{"formula": "wurtzite gallium nitride", "case": "fluorine substitutional on nitrogen adjacent to a gallium vacancy, charge +2, spin 3/2, about Cs symmetry, nucleus: Ga with 4 N at 1.93 to 1.94 Å, 1.93 Å from the atom with the most spin, mean of 2 alike, the higher in isotropic coupling's size of 2 such", "xc": "DD-PBE0 on HSE06 geometries", "remark": "a state with opposed spins is lower; the ground state is unsure; the isotropic part lacks core polarization", "A_iso(⁶⁹Ga) [MHz]": -35.1, "anisotropic part (A∥ − a_iso)/2 of the ⁶⁹Ga hyperfine interaction [MHz]": -0.47}